Simulation summary

- Cl:Si0.5Ge0.5(100)-2×1 with one terminal Cl on each of the two atoms of every dimer, one impact of a neutral 25 eV Kr atom, θ_i = 0°, b = 0.53 Å from Cl at +2.0 Å and 1.22 Å from Ge at 0 Å relative to the top, T_slab = 0 K: PBEsol molecular dynamics (remark: not checked against measurements; one trajectory, not a mean) final translational energy E_f of scattered Kr 1.53 eV, E_f/E_i of the scattered Kr 6.1 %